compound  theory  remark  Young's contact angle [deg]
Os(0001)/Ta-ended Ta2N(10−11)  r2SCAN+rVV10  -  53
Os(0001) on V-ended VB2(0001) (aluminium diboride structure)  r2SCAN+rVV10  -  36
TiN(001)/MgAl2O4(001)  r2SCAN+rVV10  this method failed a lab check: a work of adhesion's change between two substrates  55
Sb(0001)/CdF2(110)  r2SCAN+rVV10  this method failed a lab check: a work of adhesion's change between two substrates  54